DFT results

Crystal & System & Functional & Remark & Initial-state energy relative to the isolated neutral dangling bond, gas-phase H$_{2}$ and a hole at the Si valence-band maximum [eV] \\
\hline
Si dangling bond with two Si and one O back bonds near the Si(001)/HfO$_{2}$ interface & 0.4 Å into the Si from interface 1, the upper (001) face of Si against HfO2, total charge +1, reaction: Si-H + H on an anion → bare Si + H2 & HSE06 hybrid DFT & one path at one site in one model; this method missed its lab check & -2.53 \\
near-interface Si dangling bond (back bonds: 2 Si, 1 O) in a HfO$_{2}$/SiO$_{2}$/Si(001) stack & 0.6 Å into the Si from interface 1, the upper (001) face of Si against SiO2, total charge +1, reaction: Si-H + H in a bond of the channel → bare Si + H2 & HSE06 hybrid DFT & one path at one site in one model; the reactants have a lower arrangement; this method missed its lab check & -0.51 \\
near-interface Si dangling bond with three Si back-bonds at SiO$_{2}$/Si(001) & 0.7 Å into the Si from interface 2, total charge +1, reaction: Si-H + H in a bond of the channel → bare Si + H2 & HISS & one path at one site in one model; an end point may not be fully relaxed; the reactants have a lower arrangement; the same calculation in HSE06 missed its lab check & -0.47 \\
Si4O5N2 on Si(001) & Si dangling bond (backed by three Si, a model of the Pb1 centre) near the interface, 1.0 Å into the Si from interface 2, total charge +1, reaction: Si-H + H in a bond of the channel → bare Si + H2 & HSE06 hybrid DFT & one path at one site in one model; the H2 is bound to the site; the reactants have a lower arrangement; this method missed its lab check & -0.12 \\